Calculations on Fe2Cr3N in P4_12_12 with r2SCAN meta-GGA (remark: metallic, and in good metals electrons carry most of the heat) yield a ratio of bulk modulus to shear modulus of 1.34, a longitudinal speed of sound of 6.08 km/s, a transverse wave speed cT of 3.72 km/s, an average speed of sound of 4.11 km/s, a θD of 548 K and a κph,min of 1.5 W/mK.
Calculations on Cs2TiI6O18 in R-3 with r2SCAN meta-GGA yield a ratio of bulk modulus to shear modulus of 1.27, a longitudinal speed of sound of 3.31 km/s, a transverse wave speed cT of 2.05 km/s, an average speed of sound of 2.26 km/s, a θD of 261 K and a κph,min of 0.62 W/mK.
With r2SCAN meta-GGA, we obtain for Ti5Si4 in Pnma (remark: metallic, and in good metals electrons carry most of the heat) a ratio of bulk modulus to shear modulus of 1.48, a longitudinal speed of sound of 8.14 km/s, a transverse wave speed cT of 4.86 km/s, an average speed of sound of 5.37 km/s, a θD of 648 K and a κph,min of 1.6 W/mK.
With r2SCAN meta-GGA, we obtain for PtPdCaSr in Amm2 (remark: metallic, and in good metals electrons carry most of the heat) a ratio of bulk modulus to shear modulus of 2.14, a longitudinal speed of sound of 3.47 km/s, a transverse wave speed cT of 1.86 km/s, an average speed of sound of 2.08 km/s, a θD of 212 K and a κph,min of 0.47 W/mK.